ωB97M-V//r2SCAN+rVV10 with a CCSD(T) cluster correction predicts that the reaction OH* + CF3COOH → O2CCF3* + H2O (surface group's replacement) on α-cristobalite SiO2(101) with 4.9 single silanols per nm² (1.63 nm² cell) (remark: not checked against measurements) has an energy of adsorption before reaction, with negative values for bound states of -0.85 eV, a net reaction energy including product desorption, from separated reactants to separated products of 0.06 eV, a reaction energy to the adsorbed product state, referenced to the separated reactants, before desorption of -0.46 eV and a product desorption energy of 0.52 eV. HSE06 gives N on O's site in amorphous In-Zn oxide (In:Zn = 1:3) (at an O site originally bonded to In at 2.08 Å, In at 2.11 Å, Zn at 2.15 Å, In at 2.35 Å, Fermi level at the conduction band minimum, against ½N2 and ½O2) (remark: a learned potential made the glass; not checked against measurements, and a related check on crystals missed; one site in one model) an E$_{form}$, charge state +1 of 3.90 eV and an E$_{form}$, charge state -1 of 4.05 eV. ωB97X-D3(BJ) predicts that gaseous Ir(MeCp)(C4H6) (name: (butadiene)(methylcyclopentadienyl)iridium) has a shortest centre–ligand Ir–C bond distance of 2.111 angstrom, a longest Ir(center)–C(ligand) distance of 2.254 angstrom and a C4H6-Ir-MeCp angle of 174 degrees. r²SCAN predicts that antipolar orthorhombic (Pbca) HfO2 with Mn on 9.38% of the cation sites and compensating vacancies on 4.69% of the O sites (stress-free, one quasi-random Hf29Mn3O61 cell) (remark: not checked against measurements) has a pseudocubic short-axis length of 5.027 angstrom, an intermediate pseudo-cubic cell parameter of 5.089 angstrom and a longest edge of the pseudocubic cell of 5.182 angstrom. harmonic transition-state theory on r2SCAN+rVV10//rev-vdW-DF2 gives *CH$_3$CH$_2$CH → *CH$_3$CH$_2$C + *H over Pt(111) (remark: the same calculation in rev-vdW-DF2 missed its lab check on barriers; the saddle has no imaginary mode on a rigid slab; the saddle is mainly another motion than the bond's breaking) a log10 of the rate constant of the forward reaction in s⁻¹ at 200 °C of 11.5, a log10 of the rate constant of the forward reaction in s⁻¹ at 300 °C of 11.6, a log10 of the rate constant of the forward reaction in s⁻¹ at 400 °C of 11.8 and a log10 of the reverse reaction rate per site in s⁻¹ at unit coverages and 300 °C of 2.1. r2SCAN+rVV10 gives an N dangling bond (backed by three Ga) near the interface of SiO2 on the polar faces of GaN (1.0 Å into the GaN from interface 2, the N face, (000-1), of GaN against SiO2, total charge 0, reaction: N• + H2 → N-H + H) (remark: one path at one site in one model; the reactants have a lower arrangement; the products have a lower arrangement; not checked against measurements) an energy of reaction (final minus initial state) of -0.55 eV. B2GP-PLYP-D3(BJ)//ωB97X-D3(BJ) gives gaseous SiMe2(NMe2) (name: (dimethylamido)dimethylsilicon) (remark: not checked against measurements) a VIE of 6.36 eV, a first adiabatic ionization energy of 5.37 eV, a vertical first electron affinity of 0.12 eV, an EA (adiabatic) of 0.74 eV and a vertical photodetachment energy of the anion of 1.52 eV. HSE06 on r2SCAN geometries predicts that a Ga atom (neighbours O at 1.83, 1.91, 1.92, 1.99 and 2.16 Å; nearest metal Ga at 2.84 Å; 4.91 Å from the defect) at an O vacancy (charge +1; the missing O was bonded to 2 Ga and 1 Zn; nearest metals Ga at 1.4 Å, Ga at 1.8 Å, Zn at 2.6 Å, Ga at 3.5 Å and Zn at 3.6 Å) in amorphous Ga-Zn oxide (Ga:Zn = 2:1) (remark: not checked against measurements; a learned potential made the glass; this method's Ga and In couplings were 30 to 70% too small in two measured radicals; the isotropic part lacks core polarization; this form is never the stable one in HSE06) has an isotropic component of the ⁶⁹Ga hyperfine coupling tensor of 12.2 MHz, a gallium-69 principal hyperfine value of least magnitude of 11.2 MHz, an intermediate-magnitude ⁶⁹Ga A-tensor principal component of 11.5 MHz and a ⁶⁹Ga hyperfine principal value (largest in magnitude) of 14.0 MHz.